Simulation summary

| Crystal | Space group | Case | Method | Remark | Result |
|---|---|---|---|---|---|
| La3GaO | R-3m | N substituting for O, 1 in 7 | GGA-PBEsol | - | energy of substitution 2.7 eV |
| YRhPdIn | F-43m | - | HISS | - | electronic DOS in a window of about ±0.4 eV centered on the Fermi energy 0.512 states/eV per atom |
| ZrNbGa | I4/mmm | Cd substituting for Ga, 1 in 10 | HSE | - | electronic DOS in a window of about ±0.4 eV centered on the Fermi energy 0.636 states/eV per atom |
| La5B2N4O2 | P-1, triclinic | F substituting for O, 1 in 4 | r2SCAN+D3(BJ) | - | energy of substitution 0.6 eV |
| W3MoSe7Te | Pm | Sb substituting for Se (site 5 of 7), 1 in 28 | r2SCAN+D3(BJ)+SOC | doubtful: it includes the strain energy of another functional's geometry | energy of substitution 2.2 eV |
| (010) In2Al3P3As2 surface | Cm, monoclinic | 4.0 Å film | GGA-PBEsol | - | specific surface energy 0.6 J/m² |
| Ag7Al | Fm-3m, cubic | Ga substituting for Al, 1 in 4 | BEEF-vdW | doubtful: it includes the strain energy of another functional's geometry | energy of substitution 0.1 eV |
| Be3ZnTe3S | R3m, rhombohedral | - | PET-MAD-S 1.6 (machine-learned potential) | - | Debye temperature derived from elastic moduli 336.0 K |
| MnCo3Pt7Ni5 | Imm2, orthorhombic | - | GGA-PBEsol | - | cell parameter a 3.755 Å; unit-cell parameter b 3.757 Å; length of lattice vector c 28.89 Å |
| (100) MgCdZn2O4 surface | I-4m2, tetragonal | 11.1 Å film | HSEsol | - | theoretical minimum direct energy gap 2.472 eV |
| Ca3Ag2Al9 | C2/m, monoclinic | neutral missing Ca atom (12-fold site), 28-atom cell | r²SCAN | - | electronic DOS in a window of about ±0.4 eV centered on the Fermi energy 0.270 states/eV per atom |
| (010) Hf5ZrRu6 surface | Cmmm, orthorhombic | 6.8 Å film | r²SCAN | - | specific surface energy 2.6 J/m² |
| YScRuAg | P4mm | (110) surface, 4.7 Å film | r²SCAN | - | mean NN distance 2.662 Å; geometric slab thickness excluding atomic radii 2.602 Å; min. internuclear distance 2.516 Å |
| La3Ag2NiGaSn2 | Amm2, orthorhombic | - | GGA-PBEsol | - | theoretical electronic band gap 0.0 eV |
| Mg3Zr2Ga3 | Pmmm | neutral Zr vacancy, 32-atom cell | HSE | - | electronic DOS in a window of about ±0.4 eV centered on the Fermi energy 0.281 states/eV per atom |
| Rh2Pt7 | P-31m, trigonal | neutral missing Pt atom (next to 10 Pt and 2 Rh), 27-atom cell | r²SCAN | - | electronic DOS in a window of about ±0.4 eV centered on the Fermi energy 1.432 states/eV per atom |